First-principles data

We ran GLLB-SC on BiY2SbTe6 in No. 6 and found that its electron band mass is 0.56 m₀. When SrGe2Cl6 in No. 12 is calculated with rVV10, the electron band mass is 0.60 m₀. When the magnesium tungsten sulfide MgWS4 in No. 15 is calculated with DFT-r2SCAN, the electron band mass is 0.83 m₀. We ran GAM on Rb4Br3I in Cmmm and found that its electron band mass is 0.36 m₀. We ran DFT-r2SCAN on CuAg2VTe4 in P-42m (remark: doubtful) and found that its electron band mass is 2.80 m₀. We ran DFT-PBEsol on Ag3TeSe3Br in No. 160 and found that its electron band mass is 0.16 m₀. When the magnesium yttrium hafnium oxide MgY2HfO6 in No. 148 is calculated with r²SCAN-L, the electron band mass is 0.75 m₀. We ran DFT-r2SCAN on the zinc tantalum niobium nitride Zn4TaNbN6 in No. 8 and found that its electron band mass is 0.75 m₀.